Simulation summary

* Sb2TeSe2 in Cm, #8: rev-vdW-DF2 net magnetic moment 0.0 μB per atom